Computed values

Compound	Symmetry	Case	Functional	Result
Ga2Se2Te	-	free-standing 2D crystal	r²SCAN	mean distance to the nearest neighbour 2.624 Å; height between the outermost atoms 6.266 Å; lattice constant a 3.783 Å; mean distance from the Ga site to its 6 nearest neighbours 2.694 Å
GaInScN3	Imm2, No. 44	+2.4% (001) biaxial strain, out-of-plane dimension fixed	PBEsol	mean distance to the nearest neighbour 2.076 Å; shortest distance from Ga to its first shell of neighbours 2.023 Å; longest distance from Ga to its first shell of neighbours 2.027 Å
HfPdSe4	P2/m	+3% biaxial strain in the (100) plane, other dimensions held	rev-vdW-DF2	mean distance to the nearest neighbour 2.604 Å; shortest distance from Hf to its first shell of neighbours 2.676 Å; longest distance from Hf to its first shell of neighbours 2.701 Å
B4 ZnO	-	+1.5% (0001) biaxial strain, out-of-plane dimension fixed	PBEsol	mean distance to the nearest neighbour 1.990 Å; shortest distance from Zn to its first shell of neighbours 1.990 Å; longest distance from Zn to its first shell of neighbours 1.996 Å
MoW2Ta2	Fmm2, No. 42	ε = -2.4% along [001], all other strain components zero	PBEsol	mean distance to the nearest neighbour 2.683 Å; shortest distance from Ta to its first shell of neighbours 2.706 Å; longest distance from Ta to its first shell of neighbours 3.247 Å
HfTa3Nb2N6	P3m1	on the lattice of HfZr3Nb2N6	PBEsol	mean distance to the nearest neighbour 2.229 Å; mean distance from the Ta site to its 6 nearest neighbours 2.229 Å
ordered Hf0.25Zr0.75O2	C222, No. 21	+2.25% (001) biaxial strain, out-of-plane dimension fixed	PBE	mean distance to the nearest neighbour 2.110 Å; shortest distance from Hf to its first shell of neighbours 2.105 Å; longest distance from Hf to its first shell of neighbours 2.177 Å
Tl2Te5	I4/m, No. 87	+1.6% (110) biaxial strain, out-of-plane dimension fixed	PBEsol	mean distance to the nearest neighbour 2.916 Å; shortest distance from Tl to its first shell of neighbours 2.900 Å; longest distance from Tl to its first shell of neighbours 2.903 Å